Computed values

PBEsol gives Hf2In2N (R-3m) a lowest optical phonon frequency at Γ (imaginary shown as negative) of 54.84 1/cm, a basal-plane resistivity due to electron-phonon scattering at 300 K of 17.39 uOhm cm, a phonon resistivity ρph parallel to c at T = 300 K of 33.22 uOhm cm, an e-ph coupling constant of 0.345 and an electron mean free path at 300 K of 8.595 nm. r²SCAN predicts that YNi3Cu2 (P6/mmm) (under biaxial strain of +1.5% in the (0001) plane) has a lowest optical phonon frequency at Γ (imaginary shown as negative) of 63.64 1/cm. PBEsol gives Ga2AlBAs4 (R3m) a lowest optical phonon frequency at Γ (imaginary shown as negative) of 51.81 1/cm, a κl,avg (300 K) of 18.42 W/(m K), a phonon thermal conductivity perpendicular to the c-axis at 300 K of 19.86 W/(m K) and an isotopically pure lattice thermal conductivity κ_pure at 300 K, averaged over x, y and z of 18.71 W/(m K). r²SCAN predicts that HgBe3S2Se2 (Pmm2) (under biaxial strain of +1.6% in the (001) plane) has a lowest optical phonon frequency at Γ (imaginary shown as negative) of 31.52 1/cm, a mean high-frequency relative permittivity of 6.236 and a static refractive index n(0) averaged over directions of 2.497. PBEsol predicts that HfCuIn (Immm) has a lowest optical phonon frequency at Γ (imaginary shown as negative) of 17.40 1/cm. r²SCAN predicts that Nb5VMo2 (C2) has a lowest optical phonon frequency at Γ (imaginary shown as negative) of 150.8 1/cm. r²SCAN predicts that Rb2ThPbSeS3 (Pm) (lattice parameters set to K2ThPbSeS3 values) has a lowest optical phonon frequency at Γ (imaginary shown as negative) of 44.35 1/cm, a mean high-frequency relative permittivity of 5.304 and a static refractive index n(0) averaged over directions of 2.303. PBEsol gives AgCu2PS4 (I-42m) a lowest optical phonon frequency at Γ (imaginary shown as negative) of 34.43 1/cm, a κl,avg (300 K) of 1.420 W/(m K), a phonon thermal conductivity perpendicular to the c-axis at 300 K of 1.508 W/(m K), a phonon thermal conductivity along the c-axis at 300 K of 1.245 W/(m K) and an isotopically pure lattice thermal conductivity κ_pure at 300 K, averaged over x, y and z of 1.424 W/(m K).